[DFT (r2SCAN)] tetragonal Zr2SnSb3 (#115): occupied Sb 5s band center relative to the Fermi level = -9.44 eV, antimony 5p occupation number per atom = 3.5, occupied Sb 5p band center relative to the Fermi level = -2.91 eV
[r²SCAN+rVV10] monoclinic Ba2SnBiAs (#11): occupied As 4p band center relative to the Fermi level = -1.98 eV
[r²SCAN+rVV10] Y6Bi3Sb2Te (C2/m): occupied Sb 5s band center relative to the Fermi level = -9.68 eV, antimony 5p occupation number per atom = 3.9, occupied Sb 5p band center relative to the Fermi level = -2.81 eV, tellurium 5s occupation number per atom = 1.7, occupied Te 5s band center relative to the Fermi level = -12.59 eV, tellurium 5p occupation number per atom = 4.6
[DFT (r2SCAN)] Ba5Ga5Bi (P-6m2): occupied Bi 6s band center relative to the Fermi level = -10.68 eV, bismuth 6p occupation number per atom = 4.8, occupied Bi 6p band center relative to the Fermi level = -2.25 eV
[DFT (r2SCAN)] orthorhombic Y5SbS4 (#71): occupied S 3p band center relative to the Fermi level = -5.45 eV
[r²SCAN+rVV10] AgSn2SbTe4 (P2/m): occupied Sb 5s band center relative to the Fermi level = -9.30 eV, antimony 5p occupation number per atom = 2.8, tellurium 5s occupation number per atom = 1.8, occupied Te 5s band center relative to the Fermi level = -11.55 eV, tellurium 5p occupation number per atom = 4.3, occupied Te 5p band center relative to the Fermi level = -3.12 eV
[r²SCAN+rVV10] hexagonal ordered YTe0.5Se0.5 (#194): occupied Se 4p band center relative to the Fermi level = -5.46 eV
[r²SCAN+rVV10] rhombohedral SrLaTeSe (#160): occupied Te 5p band center relative to the Fermi level = -3.71 eV, selenium 4p occupation number per atom = 4.9, occupied Se 4p band center relative to the Fermi level = -4.30 eV
[DFT (r2SCAN)] LaRhP (I41md): occupied P 3p band center relative to the Fermi level = -3.51 eV
[r²SCAN+rVV10] monoclinic Y6GeTe3S2 (#12): occupied Te 5s band center relative to the Fermi level = -12.48 eV, tellurium 5p occupation number per atom = 4.6, occupied Te 5p band center relative to the Fermi level = -4.09 eV, sulfur 3p occupation number per atom = 4.6, occupied S 3p band center relative to the Fermi level = -5.44 eV
[r²SCAN+rVV10] orthorhombic Ba2InZrTe5 (#36): occupied Zr 4d band center relative to the Fermi level = -2.66 eV, tellurium 5s occupation number per atom = 1.8, occupied Te 5s band center relative to the Fermi level = -11.60 eV, tellurium 5p occupation number per atom = 4.8, occupied Te 5p band center relative to the Fermi level = -3.15 eV
[r²SCAN+rVV10] monoclinic Y6BiSe5 (#12): occupied Se 4p band center relative to the Fermi level = -5.21 eV